{"compound": "pseudobrookite-type MgO5Ti2", "method": "HSE", "maximum directional lattice thermal conductivity κ_lat at room temperature (BTE with HSE06 force constants) [W/(m K)]": 10.94}
{"compound": "AlInO2", "space_group": "R-3m", "system": "temperature: 300", "method": "HSE", "remark": "metallic, and in good metals electrons carry most of the heat; the lattice part leaves out scattering by electrons, so may be too high", "maximum directional lattice thermal conductivity κ_lat at room temperature (BTE with HSE06 force constants) [W/(m K)]": 40.92, "isotopically pure mean κ_L at room temperature (HSE06, BTE) [W/(m K)]": 35.56, "τ_4ph⁻¹/τ_tot⁻¹ for heat-carrying phonons at room temperature (HSE06, Boltzmann equation) [%]": 10.6, "phonon mean free path at 50% cumulative lattice thermal conductivity at room temperature (BTE, HSE06) [nm]": 56.2, "a-axis lattice thermal conductivity at room temperature (BTE, HSE06) [W/(m K)]": 40.92, "lattice contribution to the thermal conductivity along b at room temperature (Boltzmann transport, HSE06 hybrid functional) [W/(m K)]": 40.92}
{"compound": "orthorhombic CaO3Sn", "method": "HSE", "maximum directional lattice thermal conductivity κ_lat at room temperature (BTE with HSE06 force constants) [W/(m K)]": 6.92}
{"compound": "CuK2P", "space_group": "Cmcm", "method": "HSE", "maximum directional lattice thermal conductivity κ_lat at room temperature (BTE with HSE06 force constants) [W/(m K)]": 1.99}
{"compound": "AlIn2P3", "space_group": "Cc", "system": "temperature: 300", "method": "HSE", "maximum directional lattice thermal conductivity κ_lat at room temperature (BTE with HSE06 force constants) [W/(m K)]": 29.55, "isotopically pure mean κ_L at room temperature (HSE06, BTE) [W/(m K)]": 29.03, "τ_4ph⁻¹/τ_tot⁻¹ for heat-carrying phonons at room temperature (HSE06, Boltzmann equation) [%]": 10.5, "phonon mean free path at 50% cumulative lattice thermal conductivity at room temperature (BTE, HSE06) [nm]": 741.1, "a-axis lattice thermal conductivity at room temperature (BTE, HSE06) [W/(m K)]": 29.03, "lattice contribution to the thermal conductivity along b at room temperature (Boltzmann transport, HSE06 hybrid functional) [W/(m K)]": 28.34}
{"compound": "HfO8S2", "space_group": "Pnma", "system": "temperature: 300", "method": "HSE", "maximum directional lattice thermal conductivity κ_lat at room temperature (BTE with HSE06 force constants) [W/(m K)]": 1.57, "isotopically pure mean κ_L at room temperature (HSE06, BTE) [W/(m K)]": 1.31, "τ_4ph⁻¹/τ_tot⁻¹ for heat-carrying phonons at room temperature (HSE06, Boltzmann equation) [%]": 29.7, "phonon mean free path at 50% cumulative lattice thermal conductivity at room temperature (BTE, HSE06) [nm]": 9.1, "a-axis lattice thermal conductivity at room temperature (BTE, HSE06) [W/(m K)]": 1.13, "lattice contribution to the thermal conductivity along b at room temperature (Boltzmann transport, HSE06 hybrid functional) [W/(m K)]": 1.57}
{"compound": "β-Ga2Se3", "space_group": "Cc", "system": "temperature: 300", "experiment": "Ga2Se3 (phase not stated): thermal conductivity 0.5 W/(m K) (298 K)", "method": "HSE", "maximum directional lattice thermal conductivity κ_lat at room temperature (BTE with HSE06 force constants) [W/(m K)]": 6.31, "isotopically pure mean κ_L at room temperature (HSE06, BTE) [W/(m K)]": 5.26, "τ_4ph⁻¹/τ_tot⁻¹ for heat-carrying phonons at room temperature (HSE06, Boltzmann equation) [%]": 11.0, "phonon mean free path at 50% cumulative lattice thermal conductivity at room temperature (BTE, HSE06) [nm]": 85.9, "a-axis lattice thermal conductivity at room temperature (BTE, HSE06) [W/(m K)]": 5.54, "lattice contribution to the thermal conductivity along b at room temperature (Boltzmann transport, HSE06 hybrid functional) [W/(m K)]": 4.37}
{"compound": "AgGaTe3Zn", "space_group": "C222_1", "system": "temperature: 300", "method": "HSE", "maximum directional lattice thermal conductivity κ_lat at room temperature (BTE with HSE06 force constants) [W/(m K)]": 3.48, "isotopically pure mean κ_L at room temperature (HSE06, BTE) [W/(m K)]": 3.22, "τ_4ph⁻¹/τ_tot⁻¹ for heat-carrying phonons at room temperature (HSE06, Boltzmann equation) [%]": 17.3, "phonon mean free path at 50% cumulative lattice thermal conductivity at room temperature (BTE, HSE06) [nm]": 148.4, "a-axis lattice thermal conductivity at room temperature (BTE, HSE06) [W/(m K)]": 3.20, "lattice contribution to the thermal conductivity along b at room temperature (Boltzmann transport, HSE06 hybrid functional) [W/(m K)]": 2.91}
{"compound": "wurtzite GaP", "method": "HSE", "maximum directional lattice thermal conductivity κ_lat at room temperature (BTE with HSE06 force constants) [W/(m K)]": 116.26, "Δκ_L/κ_L from natural to isotopically pure composition (HSE06, 300 K) [%]": 10.46}
{"compound": "AgAl2CuSe4", "space_group": "I-42m", "method": "HSE", "maximum directional lattice thermal conductivity κ_lat at room temperature (BTE with HSE06 force constants) [W/(m K)]": 3.01}
{"compound": "CdS3Zn2", "space_group": "Cc", "method": "HSE", "maximum directional lattice thermal conductivity κ_lat at room temperature (BTE with HSE06 force constants) [W/(m K)]": 12.73}
{"compound": "PbS2", "space_group": "P63mc", "system": "temperature: 300", "method": "HSE06+D3", "maximum directional lattice thermal conductivity κ_lat at room temperature (BTE with HSE06 force constants) [W/(m K)]": 5.38, "isotopically pure mean κ_L at room temperature (HSE06, BTE) [W/(m K)]": 4.17, "τ_4ph⁻¹/τ_tot⁻¹ for heat-carrying phonons at room temperature (HSE06, Boltzmann equation) [%]": 6.0, "phonon mean free path at 50% cumulative lattice thermal conductivity at room temperature (BTE, HSE06) [nm]": 25.4, "a-axis lattice thermal conductivity at room temperature (BTE, HSE06) [W/(m K)]": 5.38, "lattice contribution to the thermal conductivity along b at room temperature (Boltzmann transport, HSE06 hybrid functional) [W/(m K)]": 5.38}